orthorhombic CuBr (Fddd, #70) by rev-vdW-DF2 => total magnetic moment per atom 0.00 μB/atom
orthorhombic Rb2Te2 (Cmmm, #65) by r2SCAN+rVV10 => total magnetic moment per atom 0.00 μB/atom
B2 CuBe by r2SCAN => shear modulus G 81 GPa, Young's modulus of elasticity 206 GPa
orthorhombic BaTe2O6 (Cmcm, #63) by PBE => ρ 5.86 g/cc, cohesive energy 4.33 eV per atom